Computed values

Calculations on orthorhombic terbium cobalt germanide (Tb₃Co₂Ge₇) (space group Cmmm) with DFT (r2SCAN) yield a lowest mode Grüneisen parameter among Γ-point phonons above 50 cm⁻¹ of 1.44, a −∂ln ω/∂ln V of the highest-frequency phonon at Γ of 1.52, a pressure coefficient of the highest zone-center phonon frequency of 4.46 cm⁻¹ per GPa, an ω_max(Γ) without LO-TO splitting of 307 1/cm, a pressure-induced shift rate of the highest-frequency Raman peak of 4.46 cm⁻¹ per GPa and a bulk modulus from hydrostatic compression of 105 GPa. Calculations on tetragonal barium cobalt silicide (BaCo₂Si₂) (space group I4/mmm) with DFT (r2SCAN) yield a lowest mode Grüneisen parameter among Γ-point phonons above 50 cm⁻¹ of 0.54, a −∂ln ω/∂ln V of the highest-frequency phonon at Γ of 0.92, a pressure coefficient of the highest zone-center phonon frequency of 5.01 cm⁻¹ per GPa, an ω_max(Γ) without LO-TO splitting of 401 1/cm, a pressure-induced shift rate of the highest-frequency Raman peak of 5.01 cm⁻¹ per GPa and a bulk modulus from hydrostatic compression of 74 GPa.